Q: What does HSE06 give for C on Al's site in alpha-Al2O3 (R-3c) (charge 0, spin 1/2, about C3 symmetry, nucleus: Al with 6 O at 1.76 to 2.19 Å, 2.95 Å from the atom with the most spin, mean of 3 alike) (remark: the isotropic part lacks core polarization)?
A: The isotropic ²⁷Al hyperfine coupling a is 8.40 MHz and the axial ²⁷Al hyperfine coupling b (A∥ = a + 2b) is 1.21 MHz.

Q: What does PBEsol on HSE06 geometries give for the point defect Mg_Al in w-aluminum nitride (charge 0, spin 1/2, about C3v symmetry, nucleus: Al with 4 N at 1.84 to 1.91 Å, 3.78 Å from the atom with the most spin, mean of 6 alike) (remark: the isotropic part lacks core polarization)?
A: The isotropic ²⁷Al hyperfine coupling a is -2.36 MHz and the axial ²⁷Al hyperfine coupling b (A∥ = a + 2b) is 0.17 MHz.